- the reaction AlH3F* → AlH3* + F* on Al/Ir-terminated IrAl(110): RPBE//rev-vdW-DF2 E<sub>TS</sub> − E<sub>IS</sub>, with the adsorbed reactant as initial state 1.36 eV
- surface reaction SiI<sub>3</sub>_ads → SiI<sub>2</sub>_ads + I_ads on C54-type TiSi<sub>2</sub>(131) terminated by both Si and Ti atoms (axis convention a < b < c): rev-vdW-DF2 (remark: this method missed its lab check; the path may rise further; the barrier may be far too high, as the path may not begin at the reactant's lowest pose; only an estimate, as no saddle converged; further bonds break past the saddle) E<sub>TS</sub> − E<sub>IS</sub>, with the adsorbed reactant as initial state 0.39 eV
- reaction Ru(acac)2(CO)* → Ru(acac)(CO)* + acac* on Ru(0001), acac: acetylacetonate: RPBE//rev-vdW-DF2 E<sub>TS</sub> − E<sub>IS</sub>, with the adsorbed reactant as initial state 0.22 eV
- reaction C2H2* → 2 CH* on Ir(111) precovered with 7.8 CH per nm², A = 1.03 nm²: optB88-vdW//rev-vdW-DF2 (remark: the same calculation in rev-vdW-DF2 missed its lab check on clean surfaces' barriers; the barrier may be too high, as the path starts above the reactants' lowest state) E<sub>TS</sub> − E<sub>IS</sub>, with the adsorbed reactant as initial state 1.28 eV, reverse reaction barrier with respect to separately adsorbed products 1.31 eV
- the reaction CH2CCH* → CHCCH* + H* on N-terminated ε-TaN(10-11): r2SCAN+rVV10//rev-vdW-DF2 (remark: the same calculation in rev-vdW-DF2 missed its lab check) E<sub>TS</sub> − E<sub>IS</sub>, with the adsorbed reactant as initial state 1.79 eV
- the reaction Ti(C2H5)(CH3)Cl2* → Ti(C2H4)(CH3)Cl2* + H* on Al-terminated Al3Ti(110): RPBE//rev-vdW-DF2 (remark: further bonds break past the saddle) E<sub>TS</sub> − E<sub>IS</sub>, with the adsorbed reactant as initial state 0.99 eV
- the reaction MoO2Br2* → MoO2Br* + Br* on Mo(110) precovered with 5.3 H per nm², 1.12 nm² cell: RPBE//rev-vdW-DF2 (remark: it may split as it lands) E<sub>TS</sub> − E<sub>IS</sub>, with the adsorbed reactant as initial state 0.42 eV
- ALD surface step Ni(CH<sub>3</sub>CH(CH<sub>3</sub>)NCHCHNC(CH<sub>3</sub>)CH<sub>3</sub>)* → Ni* + CH<sub>3</sub>CH(CH<sub>3</sub>)NCHCHNC(CH<sub>3</sub>)CH<sub>3</sub>* on the Al/Ni-terminated NiAl(110) slab: rev-vdW-DF2 (remark: this method missed its lab check; an earlier saddle may be higher; the saddle is mainly another motion than the bond's breaking) E<sub>TS</sub> − E<sub>IS</sub>, with the adsorbed reactant as initial state 0.60 eV
- *NH<sub>2</sub>N → *NHN + *H on the Hf/N-terminated HfN(100) facet: optB88-vdW//rev-vdW-DF2 (remark: the same calculation in rev-vdW-DF2 missed its lab check; the program warned about an electronic state) E<sub>TS</sub> − E<sub>IS</sub>, with the adsorbed reactant as initial state 0.73 eV
- Al(CH<sub>3</sub>O)(CH<sub>3</sub>)<sub>2</sub>(ads) → Al(CH<sub>3</sub>O)(CH<sub>3</sub>)(ads) + CH<sub>3</sub>(ads) on Al<sub>3</sub>Ta(110) with Al termination: rev-vdW-DF2 (remark: this method missed its lab check; only an estimate, as no saddle converged; the top lies below the separated reactants or products) E<sub>TS</sub> − E<sub>IS</sub>, with the adsorbed reactant as initial state 0.10 eV, saddle-point energy with respect to the gaseous reactant -1.89 eV
- the reaction CH3CHC* → CH2CHC* + H* on Rh(111): optB88-vdW//rev-vdW-DF2 (remark: the same calculation in rev-vdW-DF2 missed its lab check) E<sub>TS</sub> − E<sub>IS</sub>, with the adsorbed reactant as initial state 0.80 eV
- reaction cyclo[CCCHCHCHCH]* → CHCHCHCHCC* on Mo/N-terminated β-Mo2N(001): rev-vdW-DF2 (remark: this method missed its lab check) E<sub>TS</sub> − E<sub>IS</sub>, with the adsorbed reactant as initial state 1.39 eV